DFT results

[r²SCAN+U] Sr15Cu8SnO24 (P1): magnetic moment = 0.00 Bohr magnetons per atom
[r2SCAN] cubic Fe₇Rh (Im-3m): largest atomic magnetic moment = 2.95 Bohr magnetons, spontaneous magnetization = 2.40 T, abs(P(E_F)) = 69 %, energy of the lowest non-ferromagnetic order relative to the ferromagnetic state = 176 meV per magnetic atom
[r2SCAN] Cr2O3 (R-3c): largest atomic magnetic moment = 2.35 Bohr magnetons, spontaneous magnetization = 0.00 T, energy of the lowest non-ferromagnetic order relative to the ferromagnetic state = -72 meV per magnetic atom [measured: ordered moment 2.8 μB (corundum, for Cr, neutron diffraction)]
[r2SCAN] Ba2LaO3 (Immm): mass density = 6.53 g/cm3, signed distance to the hull of all other phases (positive above) = 60 meV/atom, cohesive energy = 5.62 eV per atom, Fermi-level density of states = 0.27 per eV per atom
[r2SCAN] triclinic In₂₄VSi₁₁S₃₆ (P1) (remark: the magnetic order is undecided): largest atomic magnetic moment = 0.93 Bohr magnetons, spontaneous magnetization = 0.01 T, energy of the lowest non-ferromagnetic order relative to the ferromagnetic state = 0.0 meV per magnetic atom
[r2SCAN] tetragonal Hf₃P (P4₂/n), (100) slab: surface energy per unit area = 2.14 J/m²
[r2SCAN] tetragonal HfZn₄ (I4/m): formation enthalpy = -0.04 eV per atom
[r2SCAN] rhombohedral Ti₄CN₃ (R-3m): formation enthalpy = -1.73 eV per atom
[r²SCAN+U] monoclinic GaMoO₃ (C2/c): mass density = 5.46 g/cm3, signed distance to the hull of all other phases (positive above) = 92 meV/atom
[r2SCAN] tetragonal CuCd₂GaSe₄ (I-42m): magnetic moment = 0.00 Bohr magnetons per atom
[r2SCAN] orthorhombic ErFeIr (Imma), (001) slab: vacuum work function = 3.45 eV
[HSE06] trigonal ZrSn₂O₆ (P-31m): computed E_g (direct) = 5.02 eV, computed band gap including spin-orbit coupling = 5.02 eV
[r2SCAN] Ba2CrO5 (C2/m): cell volume per atom = 18.1 Å^3/atom
[r²SCAN+rVV10] orthorhombic Cd₂ZnSe₂S (Cmc2₁), neutral Zn vacancy (V_Zn): M_tot(with vacancy) − M_tot(pristine) = 0.00 Bohr magnetons
[r²SCAN+rVV10] orthorhombic Ti₆ON₂ (Pnnm), (001) slab: surface energy per unit area = 2.83 J/m²
[HSE06] ordered inverse spinel zinc orthotitanate: computed bandgap energy = 4.24 eV [measured: Zn2TiO4 (cubic inverse spinel, Fd-3m): optical gap 3.44 eV (direct Tauc plot, phase assigned within multiphase powder, diffuse reflectance Tauc plot)]
[r2SCAN] triclinic Pr₂Mo₄O₁₅ (P-1), (001) slab (remark: on (001), next to O and Pr): r2SCAN H₂(g) dissociative chemisorption barrier = 1.504 eV, r2SCAN H₂* dissociation barrier = 1.66 eV, DFT-r2SCAN transition-state energy for bond cleavage in H₂ = 1.50 eV
[r2SCAN] orthorhombic ScHf₂Sb (Cmcm), (010) slab: energy of oxygen adsorption with the regularized-restored SCAN (r²SCAN) functional = -1.774 eV
[r²SCAN+rVV10] Pb3CdSe4 (R-3m), neutral Se vacancy: M_tot(with vacancy) − M_tot(pristine) = 0.00 Bohr magnetons
[r2SCAN] orthorhombic CaAg₄Al (Cmmm): magnetic moment = 0.00 Bohr magnetons per atom
[r2SCAN] cubic ZrNi₄In (F-43m), (100) slab: vacuum work function = 3.80 eV
[r2SCAN] Chevrel-phase SmMo₆S₈, (10-11) slab (remark: perhaps lowered by a distortion): surface energy per unit area = 0.70 J/m²
[r²SCAN+U] MnV2O5 (Cmcm): rigidity modulus = 65 GPa, E-modulus = 173 GPa
[r²SCAN+rVV10] tetragonal Cu₂MgSiTe₄ (I-42m): mass density = 5.23 g/cm3, signed distance to the hull of all other phases (positive above) = 25 meV/atom, cohesive energy = 3.43 eV per atom